Calculated properties

ordered Sn0.5Ge0.25Si0.25 [No. 115], +2% axial strain in the [001] direction; PBEsol; arithmetic mean of the Voigt and Reuss shear moduli: 32.34 GPa; aggregate Young's modulus Y (VRH): 80.92 GPa; elastic stiffness coefficient c11: 102.5 GPa; elastic stiffness coefficient c12: 24.04 GPa; elastic stiffness coefficient c13: 36.64 GPa; elastic stiffness coefficient c33: 88.34 GPa
B3InP4 [No. 215]; PBEsol; arithmetic mean of the Voigt and Reuss shear moduli: 77.76 GPa; aggregate Young's modulus Y (VRH): 193.2 GPa; largest normal-mode wavenumber at the simulation cell's Brillouin-zone center: 651.6 cm^-1; ΔE_mix vs. F-43m InP and F-43m BP: 414.8 meV/atom; Hill-averaged Poisson ratio: 0.242; empirically estimated Vickers hardness: 11.74 GPa
Heusler InMgNi2; PET-OMAD-S (machine-learned potential); arithmetic mean of the Voigt and Reuss shear moduli: 33.84 GPa; aggregate Young's modulus Y (VRH): 92.41 GPa; elastic stiffness coefficient c11: 123.4 GPa; elastic stiffness coefficient c12: 109.9 GPa; elastic stiffness coefficient c44: 83.32 GPa; Hill-averaged Poisson ratio: 0.365
calcite-type CCdO3; PBEsol; arithmetic mean of the Voigt and Reuss shear moduli: 35.05 GPa; aggregate Young's modulus Y (VRH): 94.46 GPa; elastic stiffness coefficient c11: 189.6 GPa; elastic stiffness coefficient c12: 99.27 GPa; elastic stiffness coefficient c13: 78.94 GPa; elastic stiffness coefficient c33: 101.7 GPa
CdPb2Te3 [No. 164]; PBEsol; arithmetic mean of the Voigt and Reuss shear moduli: 19.34 GPa; aggregate Young's modulus Y (VRH): 51.17 GPa; elastic stiffness coefficient c11: 72.25 GPa; elastic stiffness coefficient c12: 32.51 GPa; elastic stiffness coefficient c13: 39.56 GPa; elastic stiffness coefficient c33: 65.56 GPa
CuTaW2 [P4mm]; EAM (force field) (remark: doubtful: it relaxed to a cell whose proportions differ from the given one's by over 8%); arithmetic mean of the Voigt and Reuss shear moduli: 96.27 GPa; aggregate Young's modulus Y (VRH): 250.2 GPa; elastic stiffness coefficient c11: 323.8 GPa; elastic stiffness coefficient c12: 156.7 GPa; elastic stiffness coefficient c13: 159.5 GPa; elastic stiffness coefficient c33: 279.5 GPa
BaGaGeH [P3m1]; PET-OMAD-S (machine-learned potential); arithmetic mean of the Voigt and Reuss shear moduli: 30.54 GPa; aggregate Young's modulus Y (VRH): 74.86 GPa; elastic stiffness coefficient c11: 104.5 GPa; elastic stiffness coefficient c12: 28.18 GPa; elastic stiffness coefficient c13: 26.23 GPa; elastic stiffness coefficient c33: 56.67 GPa
TiWRuIr [P4mm]; MACE-MPA-0 (machine-learned potential); arithmetic mean of the Voigt and Reuss shear moduli: 56.33 GPa; aggregate Young's modulus Y (VRH): 155.5 GPa; elastic stiffness coefficient c11: 224.6 GPa; elastic stiffness coefficient c12: 199.4 GPa; elastic stiffness coefficient c13: 209.9 GPa; elastic stiffness coefficient c33: 313.1 GPa